Calculated properties

KS [Fm-3m] / DFT-PBEsol / formation energy: -0.26 eV/atom; vs experimental value: KS (P-62m): formation enthalpy -1.12 eV/atom (298 K)
monoclinic Hf2 Nb1 Te6 [C2/m, #12] / SevenNet-0 (machine-learned potential) (remark: doubtful: it includes the strain energy of another functional's geometry) / formation energy: -0.70 eV/atom
orthorhombic Fe2 Hf1 Sn3 [Cmmm, #65] / LAK (remark: doubtful: it includes the strain energy of another functional's geometry) / formation energy: 0.50 eV/atom
triclinic Cs1 O5 Rb1 Sb2 [P1, #1] / DFT (r2SCAN) (remark: doubtful: it includes the strain energy of another functional's geometry) / formation energy: -1.66 eV/atom
rhombohedral F6 Fe1 Mn1 [R-3, #148] / DFT-PBEsol (remark: not the ground state) / formation energy: -2.24 eV/atom
orthorhombic Mn3 Nb2 Ru3 [Cmmm, #65] / PET-OMat-S (machine-learned potential) / formation energy: -0.11 eV/atom
InAl3N3Sb [Cm] / WC / formation energy: -0.76 eV/atom
monoclinic Ag1 Ni2 S4 [P2/m, #10] / DFT-PBEsol / formation energy: -0.29 eV/atom
tetragonal Fe8 Mn1 Pd4 Ru3 [P4mm, #99] / DFT-PBEsol (remark: doubtful) / formation energy: 0.08 eV/atom
Co2AlSi2 [P-3m1] / DFT-PBEsol / formation energy: -0.62 eV/atom
trigonal Al2 Ca2 Se3 Te2 [P-3m1, #164] / PET-OMAD-S+D3(BJ) (machine-learned potential) / formation energy: -1.16 eV/atom
monoclinic Nb1 Ru2 Ta3 [C2/m, #12] / r2SCAN+SOC (remark: doubtful: it includes the strain energy of another functional's geometry) / formation energy: -0.32 eV/atom
PbSn2Se3 [Immm] / DFT (r2SCAN) / formation energy: -0.50 eV/atom
Cu2Sc2Se2TeS [P1] / DFT (r2SCAN) / formation energy: -1.16 eV/atom
C2H4N2Se2 [P21/c] / DFT (r2SCAN) (remark: doubtful: it includes the strain energy of another functional's geometry) / formation energy: 0.11 eV/atom
tetragonal W1 Zn2 Zr5 [I4/mmm, #139] / hybrid DFT (HSE06) / formation energy: -0.02 eV/atom